Computed values

At the HSE level, ordered BeSnP₀.₅As₁.₅ (C2) (+3% equibiaxial strain in (001), other strain components zero) shows a ⟨d_NN⟩ of 2.355 Å, a d_min(Be–first shell) of 2.254 Å and a maximum first-shell bond length around beryllium of 2.345 Å.

At the PET-OMat-S (machine-learned potential) level, ordered AlP₀.₆Sb₀.₄ (R3m) (-4.5% equibiaxial strain in (101̄0), other strain components zero) shows a lowest q = 0 optical phonon frequency ν_opt (minus sign if imaginary) of 21.62 cm⁻¹.

At the GGA-PBEsol level, Pd₃Co (P4/mmm) (+2% biaxial strain parallel to (001)) shows an ε_⊥ (normal to the (001) plane) of -2.591 %.

At the HSE06+D3(BJ) level, HfSnS3Se (Cm) shows an enthalpy of formation of -1.2 eV/atom.